DFT results

With DFT (r2SCAN), we obtain for tetragonal MgCu2Zn4 (space group #139) an optical absorption per unit volume of a small spherical particle in water between 400 and 700 nm of 11 μm²/μm³ and an optical absorption per unit volume of a small spherical particle in water between 700 and 1350 nm of 2.7 μm²/μm³.
With DFT (r2SCAN), we obtain for Pd6GeSb (space group P4/mmm) an optical absorption per unit volume of a small spherical particle in water between 400 and 700 nm of 12 μm²/μm³ and an optical absorption per unit volume of a small spherical particle in water between 700 and 1350 nm of 2.6 μm²/μm³.
Calculations on Ti5Bi (space group P-62m) with DFT (r2SCAN) yield an optical absorption per unit volume of a small spherical particle in water between 400 and 700 nm of 13 μm²/μm³ and an optical absorption per unit volume of a small spherical particle in water between 700 and 1350 nm of 4.0 μm²/μm³.
Calculations on tetragonal LaScAu (space group #129) with DFT (r2SCAN) yield an optical absorption per unit volume of a small spherical particle in water between 400 and 700 nm of 20 μm²/μm³ and an optical absorption per unit volume of a small spherical particle in water between 700 and 1350 nm of 5.6 μm²/μm³.
Calculations on orthorhombic ErRh3Si2 (space group #74) with DFT (r2SCAN) yield an optical absorption per unit volume of a small spherical particle in water between 400 and 700 nm of 16 μm²/μm³ and an optical absorption per unit volume of a small spherical particle in water between 700 and 1350 nm of 5.0 μm²/μm³.
Calculations on tetragonal ordered CaIn0.8Al0.2 (space group #123) with DFT (r2SCAN) yield an optical absorption per unit volume of a small spherical particle in water between 400 and 700 nm of 22 μm²/μm³ and an optical absorption per unit volume of a small spherical particle in water between 700 and 1350 nm of 6.4 μm²/μm³.
With DFT (r2SCAN), we obtain for LaCuAu (space group P-6m2) an optical absorption per unit volume of a small spherical particle in water between 400 and 700 nm of 28 μm²/μm³ and an optical absorption per unit volume of a small spherical particle in water between 700 and 1350 nm of 3.5 μm²/μm³.
Calculations on orthorhombic SrAu10Sn (space group #47) with DFT (r2SCAN) yield an optical absorption per unit volume of a small spherical particle in water between 400 and 700 nm of 24 μm²/μm³ and an optical absorption per unit volume of a small spherical particle in water between 700 and 1350 nm of 4.2 μm²/μm³.
With DFT (r2SCAN), we obtain for hexagonal La2YCu6 (space group #191) an optical absorption per unit volume of a small spherical particle in water between 400 and 700 nm of 26 μm²/μm³ and an optical absorption per unit volume of a small spherical particle in water between 700 and 1350 nm of 3.0 μm²/μm³.
Calculations on monoclinic La3Cu2Ag2 (space group #12) with DFT (r2SCAN) yield an optical absorption per unit volume of a small spherical particle in water between 400 and 700 nm of 27 μm²/μm³ and an optical absorption per unit volume of a small spherical particle in water between 700 and 1350 nm of 4.8 μm²/μm³.
Calculations on La2Rh5Cu5 (space group Pmmm) with DFT (r2SCAN) yield an optical absorption per unit volume of a small spherical particle in water between 400 and 700 nm of 16 μm²/μm³ and an optical absorption per unit volume of a small spherical particle in water between 700 and 1350 nm of 3.8 μm²/μm³.
With r2SCAN+rVV10, we obtain for tetragonal CaY2Sb2 (space group #127) an optical absorption per unit volume of a small spherical particle in water between 400 and 700 nm of 13 μm²/μm³ and an optical absorption per unit volume of a small spherical particle in water between 700 and 1350 nm of 6.2 μm²/μm³.